Within BEEF-vdW, a Zn₂AuLaSi(010) slab [Imm2, No. 44] (12.7 Å film) is found to have a WF of 3.94 eV. an AlAu(0001) slab [P6₃/mcm, No. 193] (9.5 Å film) was studied in HSEsol, where its WF equals 4.71 eV. a FeCrSb₄(110) slab [P2/m, No. 10] (11.1 Å film) was studied in DFT (PBEsol), where its WF equals 4.53 eV. a Heusler InAg₂Dy(110) slab (4.9 Å film) was studied in DFT (PBEsol), where its WF equals 3.40 eV. Within HSE06 hybrid DFT, an IrZr₂P(010) slab [P2₁/m, No. 11] (7.6 Å film) is found to have a WF of 3.69 eV. A (110)-oriented slab of AlIrRuTi (about 11 Å thick) was studied in DFT (PBEsol), where its WF equals 4.67 eV. The (100) surface of CeRuSi3 [I4mm] (10.4 Å film) was studied in v2-sregTM, where its WF equals 4.10 eV. Within HSE12s+SOC, a fluorite-type Sn₂Pt(110) slab (6.8 Å film) is found to have a WF of 4.51 eV. A substitutional As impurity at the S site (site 2 of 3) in a sheet of MoWS₃Se (16.7% As) was studied in r2SCAN meta-GGA (remark: doubtful), where its WF equals 5.65 eV. an InCuCa(10-10) slab [P-62m, No. 189] (19.1 Å film) was studied in DFT-LDA, where its WF equals 2.99 eV. Within HSEsol, a (10-10)-oriented slab of AlGa₂Pd₂ (about 11 Å thick (on the ordered crystal's own axes), with Tl for the outermost Ga) is found to have a WF of 4.16 eV. Within PBEsol+SOC, a Co₂YP₂(100) slab [P4/nmm, No. 129] (3.9 Å film) is found to have a WF of 3.93 eV. a NbRuO₄(100) slab [P-42₁m, No. 113] (4.8 Å film) was studied in DFT (PBEsol), where its WF equals 5.82 eV. a CN(010) slab [Pnnm, No. 58] (10.6 Å film) was studied in DFT-LDA (remark: doubtful), where its WF equals 4.58 eV. Within DFT-LDA, a Ni₂PtFe₃(110) slab [P4/mmm, No. 123] (3.6 Å film) is found to have a WF of 4.72 eV. The (11-20) surface of InSn2Te3 [P-3m1] (6.6 Å film) was studied in DFT (PBEsol), where its WF equals 4.44 eV.